DFT results

Migration of the F interstitial in Ag (#225) (F in 4-fold Ag coordination at the rate-determining saddle point for three-dimensional diffusion) was studied in r2SCAN, where its ħω of F (softer of two modes perpendicular to the path, fixed host) equals 44 meV and its energy ħω of the higher of the two F modes transverse to the diffusion path (frozen lattice) equals 44 meV.
Within r²SCAN+rVV10, the reaction B-N + NH3 → B-NH2 + H-N of one molecule with one B-N bond in non-crystalline sp² BN (final state of the reaction at one typical site: 1.46 Å bond, attacked B with 3 N neighbors, leaving N with 3 B neighbors, angles to the bond 106° and 128°) (remark: the glass is a bond-switching model; other bonds change too) is found to have an atoms-in-molecules (AIM) charge on the B undergoing attack of 2.26 e, a Bader charge on the leaving N atom of -1.91 e, a net Bader charge on the reacting molecule's N of -1.55 e and a Bader charge on the transferred H atom of 0.40 e.
An O atom (in C9H17HfN2O3; bonded to H and O, and to Hf of the surface; donating an H bond to O) of the adsorbed product of the step O-Hf(C5H5)(NMe2)2* + O3 → O-Hf(C5H5)(NMe2)(NMeCH2-OOOH)* (earlier: HfCp(NMe2)3 binds at O-H and loses NMe2 as HNMe2) on (-111)-oriented monoclinic HfO<sub>2</sub> after surface hydroxylation (2.3 × 10¹⁴ terminal and 2.3 × 10¹⁴ bridging OH groups/cm²) (adsorbed at a surface density of 0.76 × 10¹⁴ per cm²) was studied in HSE06 ΔSCF on r²SCAN+rVV10 geometries (remark: not checked against measurements; the product may have lower forms; less sure, as electrons probably drifted into a level that the hole pulls down), where its ΔE<sub>B</sub>(O 1s) relative to O-bound O in O<sub>3</sub> gas equals -3.44 eV.
SiCl₂CH₃* → SiClCH₃* + Cl* on Co(0001) was studied in RPBE//rev-vdW-DF2 (remark: not checked against measurements), where its surface reaction energy ΔE, each adsorbate in its own cell equals -0.42 eV.
An inhibitor layer of 1,2-ethanedithiol (bound by ethanedithiol + OH* → C2H5S2* + H2O) on amorphous Al2O3 with 7.2 OH per nm² (1.11 nm² cell) was studied in optB88-vdW//r²SCAN+rVV10 (remark: r2SCAN+rVV10 missed its lab check on layers' densities and losses; one patch of a glass that a learned potential made; the full layer is unfavourable at 200 °C and 100 Pa; the slab has a lower form), where its saturation coverage, until sites run out or further molecules gain over 0.5 eV less than the first equals 2.7 molecules per nm².
Within r²SCAN+rVV10//rev-vdW-DF2, the surface reaction between WOCl<sub>4</sub>* and SiH<sub>3</sub>* giving WOCl<sub>3</sub>* and SiH<sub>3</sub>Cl* on tungsten (110) (remark: the same calculation in rev-vdW-DF2 missed its lab check) is found to have an E<sub>TS</sub> − E<sub>IS</sub>, with the reactants adsorbed separately as the initial state of 0.73 eV.
Within scalar-relativistic r²SCAN, an isolated neutral Sc–Kr atom pair (lowest electronic state found, unrestricted calculation) is found to have a net number of unpaired electrons at 0.25 Å of 1, a net number of unpaired electrons at 0.3 Å of 1, a net number of unpaired electrons at 0.35 Å of 1, a net number of unpaired electrons at 0.4 Å of 1, a net number of unpaired electrons at 0.45 Å of 1 and a net number of unpaired electrons at 0.5 Å of 1.
extra H atom at an interstitial site near the amorphous HfO<sub>2</sub>/amorphous InGaZn<sub>4</sub>O<sub>7</sub> interface (host a-InGaZn<sub>4</sub>O<sub>7</sub>, depth from interface 1: 3.4 Å, bonded neighbors: 1 O at q = +1, 2 Zn at q = -1, Fermi level: VBM of a-InGaZn<sub>4</sub>O<sub>7</sub>, reservoir: H<sub>2</sub> molecules) was studied in HSE06 (remark: one site in one model; not checked against measurements), where its formation energy of the defect with charge q = +1 equals -2.98 eV and its formation energy of the defect with charge q = -1 equals 3.83 eV.
Within r2SCAN, the point defect Ti<sub>i</sub> in baddeleyite (ZrO<sub>2</sub>) (remark: the spin is unsure; a lower state may be missing) is found to have a number of unpaired electrons (q = +4) of 0.0, a number of unpaired electrons (q = +3) of 1, a number of unpaired electrons (q = +2) of 0.0, a number of unpaired electrons (q = +1) of 1, a number of unpaired electrons (q = -1) of 1 and a number of unpaired electrons (q = -2) of 0.0.
1/2[1-10](111) slip in AlAs (aluminum arsenide) (#216) (shuffle set, n = 2×10²⁰ cm⁻³) was studied in PBEsol on r²SCAN geometries (remark: not checked against measurements), where its unstable stacking fault energy γ<sub>usf</sub> with in-plane relaxation also allowed equals 872 mJ/m².
Within r²SCAN on r²SCAN+rVV10 geometries, a surface Cu atom (bonded to 9 Cu, and to Cl and Mo of the adsorbate; 0.1 Å above the adsorbate-free surface's top heavy atom; one of 2 alike) beside intact adsorbed MoCl5 on bare Cu(111) (coverage 1.14 per nm²) is found to have a Cu Bader charge (ground state) of 0.11 e.
Within DD-PBE0 on HSE06 geometries, the point defect Ge<sub>N</sub> in beta-Si<sub>3</sub>N<sub>4</sub> (charge +2, spin 1/2, on the N site with 3 Si at a mean 1.73 Å, about C1 symmetry, nucleus: Si with 3 N at 1.69 to 1.72 Å and 1 Ge at 2.23 Å, 2.23 Å from the atom with the most spin) (remark: this charge is never the stable one) is found to have a ∫(ρ↑ − ρ↓) dV over the atom's Voronoi cell of 0.031 electrons.